Calculated properties

crystal & space group & functional & maximum atomic magnetic moment μ_max [Bohr magnetons] & net magnetization [T] & abs((N_↑ − N_↓)/(N_↑ + N_↓)) at EF [%] & min(E_non-FM) − EFM [meV per magnetic atom] \\
\hline
calcium lanthanum germanide (Ca2La3Ge5) & No. 63 & r2SCAN & 0.09 & 0.00 & 0.00 & -8 \\